Simulation summary

Formula	Symmetry	Case	Theory	Remark	Electrical resistivity in the T → 0 limit [micro-ohm cm]	Residual resistivity per unit defect concentration [μΩ cm per % of sites]
CoSi (cobalt monosilicide)	P2_13	N atoms randomly occupying interstitial sites, N_defects/N_sites = 12.0/100, static ions, directional average	LDA + Kubo-Greenwood on PBEsol geometries	not checked against measurements; unreliable and perhaps mostly an artifact, as the method gives even the perfect crystal a sizable resistivity; the host has few or slow carriers, so it may be off severalfold; run without spin, though such a defect may be magnetic; not fully relaxed	337	28